monoclinic Y3ScS6 (Cm) was studied in r2SCAN+D3(BJ), where its formation energy equals -2.35 eV/atom. Within PET-OMat-S (machine-learned potential), zinc-blende ZnSe (F-43m) is found to have a directionally averaged lattice thermal conductivity κL at 300 K of 15.88 W/mK and an orientation-averaged phonon thermal conductivity at 300 K for isotopically pure material of 16.73 W/mK. When it is measured, the thermal conductivity is 19 W/(m K) (sphalerite).